CSnZr2 MAX phase, r2SCAN lattice parameters and atomic positions | PBEsol + Boltzmann transport with a constant relaxation time (remark: the same calculation in r2SCAN missed its lab check on Hall coefficients for a constant mean free path; a component's sign depends on the scattering that is assumed) | 295 K ordinary Hall coeff. (low field, B along a, − for electrons, + for holes) -4.36 ×10⁻¹⁰ m³/C | ordinary weak-field Hall coefficient at 295 K with the field along the c axis (negative for electron-like carriers) -1.26 ×10⁻¹⁰ m³/C | direction-averaged ordinary low-field Hall coefficient RH at 295 K (negative for electrons) -3.33 ×10⁻¹⁰ m³/C
cubic Nb (Im-3m), unsupported nanowire of diameter 1.24 nm with its axis along [111], made, 19 atoms per unit cell | PBEsol on rescaled r2SCAN geometries (remark: not checked against measurements) | formation energy per atom relative to the parent bulk crystal at 0 K 0.875 eV atom⁻¹ | surface excess energy based on nominal area at 0 K 2.43 J/m^2
the gas-phase dissociation SiHCl3 → SiCl3 + H | PBE0-D3(BJ)//ωB97X-D3(BJ) (remark: not checked against measurements) | BDE(0 K) 3.68 eV
atomic O adsorbed on α-cristobalite SiO2(101) with 4.9 Cl per nm², coverage of 0.61 nm⁻² | r2SCAN+rVV10 (remark: not checked against measurements; at best metastable, as a reacted form is lower in r2SCAN+rVV10; a bond of the surface opens) | E_ads (negative for stable adsorption) -0.90 eV | adsorption energy referenced to half a gas-phase O2 molecule 1.93 eV
isolated Sn⁰–Ta⁰ atom pair, pair energy minus the sum of the isolated-atom energies, lowest state found | scalar-relativistic ωB97M-V (remark: not checked against measurements) | interaction potential at an internuclear distance of 0.4 Å 8075.4 eV | interaction potential at an internuclear distance of 0.45 Å 5562.1 eV | interaction potential at an internuclear distance of 0.5 Å 3945.6 eV | interaction potential at an internuclear distance of 0.6 Å 2142.3 eV | interaction potential at an internuclear distance of 0.7 Å 1226.4 eV | interaction potential at an internuclear distance of 0.8 Å 720.6 eV
BHN(C(CH3)(NCH3))(CH3)* → BN(C(CH3)(NCH3))(CH3)* + H* on the Ru(0001) surface | rev-vdW-DF2 | B-H bond length in the transition state (breaking bond) 2.03 Å | magnitude of the imaginary frequency at the transition state in the rigid-slab approximation 376 1/cm | q_Bader(ads) at the TS -0.47 e | zero-point energy correction to the forward activation energy -0.08 eV
gaseous BCl2(OEt)⁻, doublet, anion of: dichloro(ethoxy)borane | ωB97X-D3(BJ) (remark: the ion is at best metastable) | Hirshfeld atomic charge of B -0.07 e | partial charge per Cl atom (Hirshfeld) -0.31 e | Hirshfeld charge of the OEt ligand -0.31 e | unpaired spin population on boron from Hirshfeld analysis 0.69 | Hirshfeld spin population on each Cl atom 0.11 | spin population on the ethoxido ligand from Hirshfeld analysis 0.09
Si/IrAl(110) (Al–Ir-terminated surface), 2.0 Si/nm², most stable site | rev-vdW-DF2 | maximum relaxation distance of any host atom 0.13 Å | host-lattice distortion energy E_dist 0.28 eV
W_6 on clean Ta-terminated θ-TaN(0001), adsorbed without reacting with the surface | r2SCAN+rVV10 (remark: this method missed its lab check; a larger cell may hold a lower, longer shape; the slab's magnetism may be an artefact) | energy of the heaped or upright form less the flat-lying form 0.92 eV
amorphous HfO2 with 6.7 OH per nm², reaction OH* + Si(nBu)(OH)3 → C4H11O3Si* + H2O (Si(nBu)(OH)3 = butyltrihydroxysilane), 1.19 nm² cell | HSE06-D3(BJ)//r2SCAN+rVV10 (remark: r2SCAN+rVV10 missed its lab check on barriers; a lower path may exist; one patch of a glass that a learned potential made) | ETS − EIS, with the adsorbed state as initial state (IS) 0.47 eV | transition-state energy relative to the separated reactants -1.54 eV
amorphous InGaZnO4 of low density (5.53 g/cm³), O atom (neighbours Zn at 1.96 Å (which has 4 O), Zn at 2.14 Å (4 O), In at 2.14 Å (6 O), In at 2.21 Å (3 O); 2.95 Å from the defect) at an O vacancy (charge 0; the missing O was bonded to 2 In and 1 Zn; nearest metals In at 1.6 Å, In at 1.9 Å, Zn at 3.4 Å, Zn at 3.4 Å and Zn at 3.5 Å) | DFT (r2SCAN) (remark: not checked against measurements; a learned potential made the glass; with the core hole its sign may differ) | initial-state O 1s binding energy relative to the average for oxygen in the defect-free film 0.32 eV | defect-induced initial-state shift in the O 1s binding energy of the same atom 0.73 eV
TiN(100) (clean surface), reaction MeSO3H → CH3SO2* + HO* (MeSO3H = methanesulfonic acid), cell footprint 1.16 nm² | r2SCAN+rVV10 (remark: not checked against measurements) | energy change of reaction from isolated reactants to adsorbed products -4.11 eV
gas-phase ion-pair formation e⁻ + AlMeBr2 → AlBr2⁻ + CH3⁺ + e⁻ | ωB97M-V//ωB97X-D3(BJ) (remark: not checked against measurements) | reaction threshold energy from thermochemistry at 0 K 10.73 eV
initially bare Si0.5Ge0.5(100), with buckled dimers (p(2×2)), after adsorbing 6.5 HF per nm², simulation cell with a 1.23 nm² cross-section parallel to the surface | RPBE//r2SCAN+rVV10 (remark: a rebuilt layer, which a real surface needn't reach; one random arrangement of the alloy; r2SCAN+rVV10 missed its lab check on level shifts) | ΔV_vac relative to the unmodified surface, referenced to the bulk-like potential in the slab interior 0.62 eV
amorphous In2O3 network, reaction In-O + HF → In-F + H-O of one molecule with one In-O bond, single reaction site picked for a low TS: breaking bond 2.08 Å, first shell of attacked In 5 O, first shell of leaving O 3 In, angles to the bond at leaving atom 118° and 119° | PBE0-D3(BJ) on r2SCAN+rVV10 geometries (remark: a learned potential made the glass; the molecule falls apart with no barrier; the attacked bond doesn't fully break) | calculated cell bandgap at the Γ point after the reaction 2.90 eV
cyclo[CH(SiI)CHCHCHCH] adsorbed on Sc/Si-terminated ScSi(010) (axes c < a < b) | r2SCAN+rVV10//rev-vdW-DF2 (remark: the same calculation in rev-vdW-DF2 missed its lab check; some starts fell apart, so it may be short-lived) | formation energy (gas-phase reference states: HI, SiH4, CH4, H2) 4.48 eV
amorphous oxide with a metal composition of In:Ga:Zn = 2:1:3, Zn atom (bonded to 4 O at 1.95 to 2.06 Å) (the higher in coupling of 2 such), quenched structure 1, no defects | HSE06 on r2SCAN geometries (remark: such values missed their lab check; a learned potential made the glass) | ⁶⁷Zn NQCC (C_Q) 26.9 MHz
orthorhombic PtSi (Pnma), vacancies created by randomly removing Pt atoms, defect-to-lattice-site ratio 3.0:100, corresponding to 6% of the platinum positions | DFT-PBEsol (remark: the perfect host distorts too) | D_calc 12.0 g/cc | (V − V_perfect)/V_perfect at equal number of lattice sites (uncertainty ≥ 0.5 pp) -2.0 %
SiMe3(NMe2) adsorbed on amorphous Al2O3 with 7.2 F per nm², coverage 0.90 per nm², intact | HSE06-D3//r2SCAN+rVV10 (remark: not checked against measurements; one small patch, and a learned potential made the glass; the surface is metastable, as it has a lower form; a bond of the surface opens) | E_ads (negative for stable adsorption) -1.92 eV
gas-phase DEA channel GeH2(thf) + e⁻ → H⁻ + GeH(thf), thf: tetrahydrofuran | ωB97M-V//ωB97X-D3(BJ) (remark: not checked against measurements) | reaction threshold energy from thermochemistry at 0 K 2.25 eV
Cu2O(100) with 5.6 bridging OH per nm² (a model of copper's native oxide), carrying the product of Ru(EtCp)2 → C14H17Ru* + H* (by C-H scission, and then H2O leaves to the gas, taking the surface's OH with it), reaction Ru(EtCp)(C7H8)* + H2 → RuH(C7H8)* + EtCpH, cell footprint 1.43 nm² | optB88-vdW//r2SCAN+rVV10 (remark: not checked against measurements; the precursor's own reaction is doubtful; the reference surface relaxed to a lower form; the surface rearranged as it relaxed) | ETS − EIS, with the adsorbed state as initial state (IS) 1.83 eV | transition-state energy relative to the separated reactants 1.70 eV | energy change of reaction from isolated reactants to adsorbed products 1.57 eV | reaction energy including product desorption, relative to the separated reactants 2.52 eV | product desorption energy 0.95 eV
bare wurtzite ZnO(10-10), Cl atom (in ClMoO2; bonded to Mo, and to Zn of the surface) of the adsorbed product of the step MoO2Cl2 → MoO2Cl* + Cl*, coverage 0.75 per nm² | r2SCAN+rVV10 (remark: the product may have lower forms) | Cl-Mo bond distance 2.46 Å | chlorine–zinc bond distance to the surface 2.35 Å | height relative to the topmost heavy atom of the surface before adsorption 2.0 Å
bare Cu(111) slab, reaction RuO4 → RuO3* + O* at a full inhibitor layer of 1,2,4-triazole (bound by triazole → C2H2N3* + ½ H2; 5.4 per nm²), at a gas pressure of 10 Pa, in a 1.48 nm² simulation cell | transition-state theory on r2SCAN+rVV10 (remark: not checked against measurements; from a constrained structure, not a true saddle; the inhibitors move aside, over an unknown barrier; the rate leaves out the wait in a deeper state, so may be far too fast; the top may be a constrained point on the way into the layer; with estimated vibrations) | base-10 logarithm of the per-site net rate in s⁻¹ at 150 °C, assuming no competing reactions 2.3 | base-10 logarithm of the per-site net rate in s⁻¹ at 250 °C, assuming no competing reactions 2.0 | base-10 logarithm of the per-site net rate in s⁻¹ at 350 °C, assuming no competing reactions 1.4
face-centered cubic Al(111) with a commensurate 1×1 adlayer of atomic oxygen (one atom per cell), (1×1) slab | LAK + Boltzmann transport (remark: the same calculation in r2SCAN missed its lab check; the layer's order was imposed; the layer has no moiré or disorder to scatter from) | 1 − p, with p the Fuchs specularity parameter (0 for specular reflection) 0.741 | Δρ·d per surface, thick-film limit 7.17 μΩ cm nm